Computed values

With r2SCAN+U, we obtain for Ca2Fe(BO3)2 (space group C2/m) a density of 3.62 g/cm³. Calculations on cubic Be₁₅Cu₈Ta₆ (space group Fm-3m, No. 225) with r2SCAN yield a density of 9.22 g/cm³. With r2SCAN, we obtain for orthorhombic PtMgCuO₄ (space group Imma, No. 74) (remark: elastically unstable) a density of 7.44 g/cm³. Calculations on rhombohedral ScAgS₂ (space group R3m, No. 160) with r2SCAN (remark: elastically unstable) yield a density of 4.61 g/cm³. Calculations on orthorhombic MnCuBaS₃ (space group Cmcm, No. 63) with r2SCAN yield a density of 4.73 g/cm³. Calculations on tetragonal Au₂CaF₁₂ (space group P-4m2, No. 115) with r2SCAN+rVV10 yield a density of 4.70 g/cm³. Calculations on monoclinic AuAsP₂O₈ (space group C2/m, No. 12) with r2SCAN yield a density of 4.67 g/cm³. With r2SCAN, we obtain for orthorhombic IrNb₃N (space group Cmcm, No. 63) (remark: elastically unstable) a density of 11 g/cm³.